First-principles data

| formula | system | theory | normal stress at 12% elongation [GPa] | normal stress at 15% elongation [GPa] | normal stress at 18% elongation [GPa] |
|---|---|---|---|---|---|
| S_Cu at the fcc Cu Σ9 (221)[1-10] symmetric tilt grain boundary | one S atom per 0.39 nm² of boundary, pulled along its normal at 0 K with the lateral lattice held, 80-site bicrystal 5.1 Å across at its narrowest with boundaries 12 Å apart, strain counted from the clean bicrystal's length, tension positive | PBEsol | 11.1 | 10.3 | 11.4 |